formula, system, theory, "r(Cl-Ca) at the TS, bond formed [angstrom]", "r(H-F) at the TS, bond formed [angstrom]", interatomic H-Cl distance in the activated complex (bond cleaved by the reaction) [angstrom], interatomic F-Ca distance in the activated complex (bond cleaved by the reaction) [angstrom], lower bound for the TS imaginary mode (magnitude) [1/cm]
(111) surface of CaF2, "ligand transfer F* + HCl → Cl* + HF, which hands Cl to a top Ca atom (originally bonded to 7 F), 1.52 nm² surface cell", r2SCAN+rVV10, 3.46, 1.05, 1.65, 2.82, 67